Crystal & Symmetry & Case & measured & Theory & Remark & Result \\
\hline
Sr2YPaO6 & P21/c & - & - & HSE06 hybrid DFT & - & theoretical bandgap 5.47 eV \\
Ba1 Bi3 Na2 O13 Tc1 & R3 & - & - & vdW-DF-cx & - & V/N 16.2 Å^3/atom \\
Hf1 Ta2 & C2/m & - & - & r2SCAN meta-GGA & - & ⟨γ⟩_Wulff 2.05 J m⁻²; percentage of total facet area from the dominant form in the equilibrium morphology 23 %; flatness of the equilibrium crystal shape 1.15; elongation of the crystal's equilibrium form 1.04; Wadell sphericity of the Wulff polyhedron 0.92; formation energy E$_{f}$ of 5 nm NPs 0.420 eV per atom \\
Ca11 K1 Sb6 & I4/mmm & - & - & r2SCAN+rVV10 & - & largest local moment 0.10 μB; magnetization 0.00 T; min(E$_{non}$-FM) − E$_{FM}$ 16 meV per magnetic atom \\
In1 Sb1 Se3 & Pnma & - & In1 Sb1 Se3 (α, orthorhombic): density 6.11 g/cm³ (calculated from lattice parameters) & r2SCAN+rVV10 & - & mass density 5.80 g/cm^3; decomposition energy ΔE$_{d}$ (compound minus competing phases) -10 meV atom⁻¹; crystal binding energy relative to isolated atoms 3.20 eV per atom \\
Al2 O6 Sr3 & I4/mmm & - & - & r2SCAN meta-GGA & - & CB to CB+1 separation ΔE at the CBM k-point 1.79 eV; smallest separation ΔE$_{min}$ to the next band for near-edge hole states 0.07 eV; m$_{h}$* along the lightest direction 0.77 m₀; splitting between the spin-up and spin-down valence band maxima 0.00 eV; energy separation between the highest and second-highest valence bands at the VBM k-point 0.11 eV \\
MnHfO4(AsO4) & P21/m & - & - & DD-r2SCANH with spin-orbit coupling & - & offset of the lowest direct gap above the band gap computed with DD-r²SCANH 0.00 eV \\
Sc5HfN4 & C2/m & - & - & r2SCAN meta-GGA & - & V/N 14.0 Å^3/atom \\
Sc2WRe3 & P63/mmc & - & - & r2SCAN meta-GGA & - & shear modulus G 77 GPa; tensile modulus 207 GPa \\
La2 O2 Se1 Te2 Zn2 & I-4m2 & (001) face & - & r2SCAN meta-GGA & - & E$_{surf}$ 0.61 J m⁻² \\
ordered RbHg$_{0.5}$Cd$_{0.5}$F$_{3}$ & I4/m & - & - & r2SCAN meta-GGA & - & mass density 5.62 g/cm^3; decomposition energy ΔE$_{d}$ (compound minus competing phases) 2 meV atom⁻¹; crystal binding energy relative to isolated atoms 3.27 eV per atom \\
cubic NiP$_{2}$ & Pa-3 & (201) face, no spin & - & r2SCAN meta-GGA & - & E$_{surf}$ 1.50 J m⁻² \\
Ag12 O16 Re4 Se1 Te3 & R3 & - & - & r2SCAN meta-GGA & - & theoretical bandgap 1.36 eV \\
Ag3 Al5 S9 & P1 & P atom occupying a S lattice site (PS) & - & the study of a defect (r2SCAN+rVV10, against HSE06's band edges) & - & defect formation energy (DFE) with E$_{F}$ at the center of the band gap, under defect-favoring growth conditions -0.22 eV \\
In1 P2 Tl1 & I-42d & - & - & r2SCAN+rVV10 & - & V/N 26.4 Å^3/atom \\
Mg1 Ni1 O4 Si1 & P4$_{1}$22 & - & - & r2SCAN+U & - & largest local moment 1.69 μB; magnetization 0.00 T; min(E$_{non}$-FM) − E$_{FM}$ -3 meV per magnetic atom \\
Br1 Cu15 Sn16 & R-3m & - & - & r2SCAN+rVV10 & - & mass density 7.95 g/cm^3; decomposition energy ΔE$_{d}$ (compound minus competing phases) 39 meV atom⁻¹; crystal binding energy relative to isolated atoms 3.73 eV per atom; density of states at the Fermi level 0.33 per eV per atom \\
Ba6 H6 O6 W1 & R-3 & - & - & HSE06 hybrid DFT & - & theoretical bandgap 3.15 eV \\
Ga9 Ni2 Sc3 & Immm & (011) face, no spin & - & r2SCAN meta-GGA & - & E$_{surf}$ 1.21 J m⁻² \\
double perovskite Sr$_{2}$NdTaO$_{6}$ & - & - & - & r2SCAN meta-GGA & 4f levels left out & theoretical bandgap 4.25 eV \\
Ca1 Ni2 O2 & I4$_{1}$/amd & - & - & r2SCAN meta-GGA & - & E$_{f}$ -1.45 eV per atom \\
NaLi3TiTeSe3 & P212121 & (100) surface & - & r2SCAN+rVV10 & - & ionization potential (IP) 5.68 eV \\
Al2PI2Br & I-4 & - & - & PBE0 & - & V/N 31.4 Å^3/atom \\
NaBa4SiS4 & I-4 & neutral S vacancy, S-rich & - & r2SCAN meta-GGA & - & ΔE$_{f}$ 4.69 eV \\
Ca1 O1 S1 Zn1 & P6$_{3}$mc & (10-10) face & - & r2SCAN meta-GGA & - & ionization potential (IP) 5.43 eV \\
LuScMg4Rh4 & Cmmm & (010) surface & - & r2SCAN meta-GGA & - & E$_{surf}$ 0.60 J m⁻² \\
Bi1 Cu2 O8 Rb1 Sr4 & P-1 & - & - & r2SCAN meta-GGA & - & net magnetic moment μ 0.00 Bohr magnetons per atom \\
λ-LaBO$_{3}$ & - & - & - & HSE06 hybrid DFT & - & theoretical smallest valence-to-conduction band separation at the same k-point 6.77 eV \\
C1 K1 Nb2 S2 & R-3m & - & - & r2SCAN meta-GGA & - & V/N 16.5 Å^3/atom \\
Mo1 S6 Ta3 & P6$_{3}$22 & (0001) face & - & r2SCAN+D4 & - & E$_{surf}$ 1.11 J m⁻² \\
CsHfAsSe & P21/m & - & - & r2SCAN meta-GGA & - & theoretical bandgap 0.55 eV \\
RbNbO3 & Pm-3m & - & - & DFT (PBEsol) & - & shear modulus G 123 GPa; tensile modulus 303 GPa \\